DFT results

r2SCAN+rVV10 predicts that orthorhombic Ba$_{3}$Gd$_{2}$P$_{4}$S$_{16}$ (space group Pbcn) (remark: in its own antiferromagnetic order) has a magnetic moment of 0.0 μB per atom.